VCo6Ge (P4/mmm, No. 123), ε_biax = -1.5% in the (001) plane / optB88-vdW / near-Fermi-level density of states (DOS, window half-width ≈ 0.2 eV) 1.275 states/eV per atom / spin polarisation in the vicinity of the Fermi level -35.18 % / largest single-site spin moment (m_max) 1.282 μB
ordered K0.5Li1.5S (R-3m, No. 166) / r2SCAN / cell volume per atom 18.5 Å³ per atom
Sr4N2FI (R-3m), on the lattice of Sr4N2FBr / TASK / computed Eg (direct) 3.058 eV
Ni2AuAl (F-43m), on the lattice of Ni2AuSn / MS2 / magnetic moment per atom 0.16 μB/atom
MgPd2Ag (P4/mmm, No. 123) / AM05 / B0 129 GPa
SrOs2O6 (P6_3/mcm, No. 193) / MACE-MPA-0 (machine-learned potential) / lowest zone-center optical phonon frequency (negative if imaginary) 37.92 cm-1
Mg5Ni3O8 (R-3m, No. 166), moments aligned ↑↑↓ / PBEsol / magnetic moment per atom 0.12 μB/atom
InAl5As3Bi3 (P3m1, No. 156) / r2SCAN / calculated density 5.394 g/cm³ / average nearest-neighbor distance ⟨dNN⟩ 2.579 Å / lattice parameter a 4.303 Å / unit-cell edge length c 21.15 Å / Bi-site bond length averaged over the 4 nearest neighbours 2.699 Å